Computed values

With DFT-PBEsol, we obtain for zinc-blende BiIn a total energy with respect to the Immm structure of 48.02 meV atom⁻¹.